| Crystal | Space group | Case | Theory | Remark | Debye temperature from elastic constants [K] | experiment |
|---|---|---|---|---|---|---|
| HfGa2F8 | C2/m | - | DFT (r2SCAN) | - | 269.7 | - |
| Rh5NiAl6 | Cmmm | - | DFT (r2SCAN) | - | 472.0 | - |
| LiYbSe2 | R-3m | - | DFT (PBEsol) | - | 257.9 | - |
| MnAu2Al | Pmmm | - | MACE-MPA-0 (machine-learned potential) | doubtful: it relaxed to a cell whose proportions differ from the given one's by over 8% | 213.2 | - |
| Pd5Bi | Cmme | - | DFT (PBEsol) | - | 239.9 | - |
| Ru2Cu7 | Immm | - | DFT (PBEsol) | - | 411.5 | - |
| Au3TaS3Te | R3m | - | DFT (PBEsol) | - | 178.0 | - |
| Pb2MgSi2O7 | P-42_1m | - | DFT (PBEsol) | - | 334.9 | - |
| Ag2AuSb4 | C2/m | - | DFT (PBEsol) | - | 105.8 | - |
| CsLiZnTe2 | I-4m2 | - | DFT (r2SCAN) | - | 181.6 | - |
| TaNb2Cr4Mo | Pmmm | - | DFT (PBEsol) | - | 409.6 | - |
| Ni3Cu3Ga2 | Pmmm | - | DFT (r2SCAN) | - | 424.1 | - |
| Li2HgGeS3Se | Cm | - | DFT (PBEsol) | - | 226.7 | - |
| La3Pd4Ag4 | Immm | on the lattice of La3Pd4Zn4 | DFT (PBEsol) | - | 191.1 | - |
| YCoIn | C2/m | - | hybrid DFT (HSE06) | doubtful: it relaxed to a cell whose proportions differ from the given one's by over 8% | 279.6 | - |
| TaMo6Cr | Cmmm | - | hybrid DFT (HSE06) | - | 448.1 | - |
| PdPtSi2 | Pmc21 | - | DFT (r2SCAN) | - | 372.9 | - |
| FePtSe4 | P2_1/c | on the lattice of FeNiSe4 | DFT (r2SCAN) | - | 348.0 | - |
| La4SnSbTe2 | P2/m | - | DFT (r2SCAN) | - | 222.5 | - |
| WC-type TaC | P-6m2 | - | DFT (PBEsol) | - | 477.0 | TaC (NaCl type, Fm-3m): Debye temperature = 616 K (calorimetric) |
| AlB2-type MoB2 | - | - | DFT (r2SCAN) | - | 774.2 | MoB2 (phase not stated): Debye temperature = 534 K (calorimetric, low temperature, acoustic modes only convention, low-temperature heat capacity) |
| Rh5CuAl6 | Cmmm | - | DFT (r2SCAN) | - | 442.1 | - |
| InPd2SnBi | C2/m | - | DFT (PBEsol) | - | 191.5 | - |
| SrN6 | Fddd | - | DFT (r2SCAN) | - | 356.9 | - |
| RbAlAsH | P6_3mc | on the lattice of RbAlPH | DFT (r2SCAN) | - | 325.6 | - |
| LaYAsSb | R3m | - | DFT (PBEsol) | - | 270.4 | - |
| Co3PtAl4 | Pmmm | - | DFT (PBEsol) | - | 509.8 | - |
| ZnNiN | P4/mmm | on the lattice of MgNiN | DFT (PBEsol) | - | 316.5 | - |
| ordered BeGeP0.5Sb0.5As | Pm | P1 order with 50% unlike pairs | MACE-MPA-0 (machine-learned potential) | - | 335.1 | - |
| RhAg3Cu4 | P2/m | - | DFT (PBEsol) | - | 316.2 | - |
| ordered Mg0.2Zn0.8S0.6Se0.4 | I-4m2 | - | DFT (PBEsol) | - | 304.1 | - |
| MoRu5 | Cmmm | - | DFT (PBEsol) | - | 522.5 | - |